Computed values

Within AM05, Nb3Mo3CN5 (space group P3m1, trigonal) is found to have a total magnetic moment per atom of 0.00 μB/atom.
In2CTe (space group R3m, rhombohedral) (-0.75% uniaxial deformation along [0001]) was studied in SevenNet-l3i5 (machine-learned potential), where its volume per atom equals 25.1 Å³ per atom.
Within DFT-PBE, SbGa2BN4 (space group Cm) (at 5 GPa) is found to have a DOS within ~0.2 eV of E_F of 0.090 states/eV per atom.
Within TPSS, CrReO6 (chromium rhenium oxide) (space group P4mm, tetragonal) (remark: doubtful: it includes the strain energy of another functional's geometry) is found to have an enthalpy of formation of -1.42 eV/atom.
Within rigid-ion Morse (force field), BaCaSn2O6 (space group Pmm2) is found to have a lowest zone-center optical phonon frequency (negative if imaginary) of -63.43 1/cm.
KAlGeO4 (space group P31c) (on the lattice of KAlSiO4) was studied in DFT-PBEsol, where its electron effective mass m* equals 0.46 m0.
A 2D slab of molybdenum(IV) telluride (under an in-plane biaxial strain of +0.5%) was studied in DFT (LDA), where its ionization potential equals 5.17 eV.
Within DFT-PBE, ZrSi2O6 (space group C2, monoclinic) (constrained to the GeSi2O6 lattice) is found to have a calculated E_g^dir of 5.353 eV.
Experimentally, TiAl (phase not stated) has a band gap of 0 eV (metallic, no gap). gamma-TiAl (space group P4/mmm) was studied in DFT-r2SCAN, where its calculated bandgap energy equals 0.00 eV.
As measured, unstrained CdGeAs2 (chalcopyrite, I-42d) has a band gap of 0.54 eV. Within DFT-r2SCAN, chalcopyrite cadmium germanium diarsenide (biaxial ε_∥ = +1.5%, (001) plane) is found to have a calculated bandgap energy of 0.00 eV.
Within DFT-r2SCAN, SnSi3O8 (space group P3, trigonal) (constrained to the GeSi3O8 lattice) is found to have an electron effective mass m* of 0.70 m0.
Sc2InAlO6 (space group R3) was studied in DFT-PBE, where its electron effective mass m* equals 0.49 m0.
Within HSE06+D3(BJ)-ATM, BaSrTiSnO6 (space group F-43m, cubic) (biaxial ε_∥ = -4.5%, (001) plane) is found to have a calculated E_g^dir of 5.187 eV.
Ti3Nb2N5 (titanium niobium nitride) (space group R-3m, rhombohedral) was studied in DFT-PBEsol, where its lowest zone-center optical phonon frequency (negative if imaginary) equals 117.7 1/cm.
Within DFT-PBEsol, ZrWO5 (zirconium tungsten oxide) (space group Pm, monoclinic) (biaxial ε_∥ = -3%, (100) plane) is found to have a lattice parameter along the a axis of 3.935 angstrom, a lattice parameter b of 3.667 angstrom, a c lattice constant of 6.359 angstrom, a mass per unit volume of 6.466 g/cm3, an avg. NN distance r_NN of 1.873 angstrom and a shortest O–neighbor distance in the first coordination shell of 1.776 angstrom.
Measurements on SnO2 (P42/mnm) find a shear modulus of 98 GPa (polycrystal, 293 K) and a Young's modulus of 263 GPa (298 K). fluorite-type stannic oxide (space group Fm-3m, cubic) was studied in DFT-PBE, where its DOS within ~0.2 eV of E_F equals 0.032 states/eV per atom, its modulus of rigidity (Hill average) equals 49.41 GPa, its E_VRH equals 135.1 GPa, its elastic modulus C11 equals 436.4 GPa and its elastic modulus C12 equals 35.87 GPa.
Cd5SeTe4 (space group I4/mmm) was studied in DFT-r2SCAN, where its DOS within ~0.2 eV of E_F equals 0.350 states/eV per atom.
In4Ga3P2As5 (space group R3m, rhombohedral) was studied in MACE-MPA-0 (machine-learned potential), where its modulus of rigidity (Hill average) equals 24.36 GPa, its E_VRH equals 63.75 GPa, its elastic modulus C11 equals 92.84 GPa, its elastic modulus C12 equals 38.71 GPa, its elastic modulus C13 equals 31.90 GPa and its elastic modulus C33 equals 108.6 GPa.
Within DFT-PBE, TaNbO5 (tantalum niobium oxide) (space group P1, triclinic) (P1 site ordering, fraction of unlike pairs = 67%) (remark: doubtful: the cells may differ in a second way, such as a distortion that only some of them made, so their differences needn't come from the stated change) is found to have a calculated bandgap energy of 2.21 eV.
Within DFT-PBE, barium disulfide (space group I4/mmm, tetragonal) is found to have a lowest zone-center optical phonon frequency (negative if imaginary) of 81.97 1/cm.
Ge2Si (space group C2/m, monoclinic) (+1% biaxial (001) strain at constant perpendicular cell length) was studied in DFT-PBEsol (remark: without LO-TO splitting), where its highest-frequency Γ mode without LO–TO splitting equals 448 1/cm.
Cd3Cu3P4 (space group P-42m) (at 4 GPa) was studied in DFT-PBE, where its volume per atom equals 18.8 Å³ per atom.
Within CHGNet 0.3.0 (machine-learned potential), SiCO4 (space group P2) (-2.4% biaxial strain in the (010) plane) is found to have an energy difference ΔE with respect to the unstrained lattice of 7.494 meV per atom and a mean in-plane stress σ_∥ (positive = tensile) of -4.882 GPa.
half-Heusler YNiBi (space group F-43m, cubic) was studied in MACE-MPA-0 (machine-learned potential), where its bulk elastic modulus equals 98 GPa.